Computed values

Compound	Space group	System	Method	Remark	Equilibrium vacancy-mechanism diffusion activation energy Q, measured from its lowest-energy site [eV]
cubic Au (gold)	Fm-3m, cubic	solute Hf atoms	PBEsol on r2SCAN geometries	the same calculation in r2SCAN missed its lab check on differences between solutes	2.13